- TaNbN2 (space group P-6m2, no. 187), (0001)-plane biaxial strain: +1.5%: LDA (VWN) calculated band gap 0.00 eV
- Sc3C2I (space group P-3m1, no. 164): GW (G0W0 from LDA) calculated band gap 0.98 eV